Simulation summary

Formula; Space group; Case; Theory; Remark; Surface energy [J/m²]
ReCs₃O₄; I4̄2m, #121; (110) slab; r2SCAN+rVV10; perhaps lowered by a distortion; 0.44